Calculated properties

1. AlMe2Cl adsorbed on α-quartz SiO2(10-10) with 7.6 vicinal silanols per nm², 0.76 intact molecules per nm²: HSE06-D3//r2SCAN+rVV10 (remark: the same calculation in r2SCAN+rVV10 missed its lab check) adsorption energy (against half a free [AlMe2Cl]2 molecule) -0.74 eV